{"formula": "Zn3MgS3Te", "sg": "P3m1", "case": "P atom occupying a Te lattice site, 1 in 4", "xc": "PBEsol", "remark": "doubtful: the moment doesn't fit the electron count, so bands are partly filled on this k-mesh", "cell spin magnetic moment [Bohr magnetons]": 0.556, "maximum site-projected spin moment [Bohr magnetons]": 0.071}
{"formula": "Ti2LiO4", "sg": "Imm2", "xc": "PBEsol", "calculated band gap [eV]": 0.00}
{"formula": "TiAl4", "sg": "C2/m", "case": "(100) surface, 3.6 Å film", "xc": "PBE", "specific surface energy [J m-2]": 1.44}
{"formula": "SnGe2Si3N8", "sg": "Pm", "case": "Al substituting for Si (site 2 of 3), 1 in 9", "xc": "PBE+D3(BJ)", "remark": "doubtful: it includes the strain energy of another functional's geometry", "substitutional energy [eV]": 0.63}
{"formula": "SnCaO3", "sg": "R-3", "case": "(0001)-oriented surface, 10.2 Å film", "xc": "MACE-MPA-0 (machine-learned potential)", "specific surface energy [J m-2]": 0.87}
{"formula": "Sr4TeSe3", "sg": "Pm-3m", "xc": "rSCAN", "me* [mₑ]": 0.37}
{"formula": "Sn2SSe", "case": "2D form", "xc": "r2SCAN", "remark": "doubtful", "ionization energy [eV]": 4.51}
{"formula": "Ge3Si", "sg": "P3m1", "case": "neutral Si vacancy (site 1 of 3), 36-atom cell, Si-rich", "xc": "PET-OMat-S (machine-learned potential)", "ΔEf [eV]": 2.48}
{"formula": "TiZrSr2O6", "sg": "I4/m", "case": "(100)-oriented surface, 8.4 Å film", "xc": "PBE", "EA [eV]": 3.02}
{"formula": "Sb2AsClBr2", "sg": "Pmn21", "case": "2D form, 1 layer", "xc": "HSE06@PBE", "remark": "doubtful: the cell's symmetry or starting geometry may have kept it from a lower structure", "calculated band gap [eV]": 0.69}
{"formula": "InScO3", "sg": "R3c", "case": "(11-20)-oriented surface, 8.1 Å film", "xc": "r2SCAN", "specific surface energy [J m-2]": 1.55}
{"formula": "VScSi2S2", "sg": "P4mm", "case": "neutral Si-on-vanadium antisite defect, 24-atom cell", "xc": "r2SCAN", "N(E) within ~0.4 eV of EF [states/eV per atom]": 0.270}
{"formula": "Ru4Ge3C", "sg": "R3", "case": "neutral Ru vacancy (site 1 of 2), 32-atom cell", "xc": "PBE", "maximum displacement of a host atom from its unrelaxed position [Å]": 0.328}
{"formula": "TaTiC2", "sg": "R-3m", "case": "(11-20)-oriented surface, 7.7 Å film", "xc": "PBEsol", "specific surface energy [J m-2]": 3.85}
{"formula": "Ge3N4", "sg": "I-43d", "case": "neutral F at an interstitial site, 28-atom cell", "xc": "PBE", "maximum displacement of a host atom from its unrelaxed position [Å]": 0.255}
{"formula": "ReFe3", "sg": "P63/mmc", "case": "(10-10) surface, 8.7 Å film", "xc": "PBEsol", "remark": "doubtful", "specific surface energy [J m-2]": 3.78}